First-principles data

polar orthorhombic (Pca21) HfO2, clamped to the polar phase's (001) plane at -1% biaxial strain, in its own lowest orientation
functional: r²SCAN+rVV10
remark: not checked against measurements
shortest edge of the pseudocubic cell: 4.968 Å
middle edge of the pseudocubic cell: 5.075 Å
longest edge of the pseudocubic cell: 5.179 Å

dried amorphous SiO2, with strained, exposed Si and 1.4 free OH per nm², reaction O-H* + B2H6 → O-B2H5* + H2, 1.45 nm² cell
functional: rev-vdW-DF2//r²SCAN+rVV10
remark: r2SCAN+rVV10 missed its lab check on barriers; one patch of a glass that a learned potential made; other bonds change too; the slab has a lower form
activation barrier (from the adsorbed state): 1.10 eV
transition-state energy (relative to the separated reactants): 0.71 eV